DFT results

Crystal; Space group; Method; Remark; Result; lab value
Mo4Fe5Mg3O16; P-1; r²SCAN+U; -; volume 11.3 Å³ per atom; -
rock-salt MgO; -; diffusion Monte Carlo on cohesion (with LDA's fixed nodes); -; cohesive energy by diffusion Monte Carlo 5.13 eV per atom; cohesive energy = 5.2 eV per atom (from formation heats)
CoPt2Te4; C2/m; r²SCAN+rVV10; -; "density 9.93 g/cm³; energy above competing phases 130 meV/atom; cohesive energy 4.13 eV/atom; states at Fermi level 0.40 per eV per atom"; -
AlCoAg2F7; C2/c; r²SCAN+U; not an altermagnet; "spin polarisation of a current along its best direction 0.00 %; largest altermagnetic splitting 0.00 eV; mean altermagnetic splitting 0.000 eV"; -